Calculated properties

bilayer of H-MoSTe (S-Mo-Te from the bottom) on H-MoSTe (Te-Mo-S from the bottom) in AbA BaB stacking, registry given bottom first, anions in caps / r2SCAN+rVV10 (remark: not checked against measurements) / vdW gap d_vdW (atomic plane to atomic plane): 3.077 Å / in-plane rigid-layer mode frequency: 14.9 1/cm / interlayer breathing mode of rigid layers: 31.5 1/cm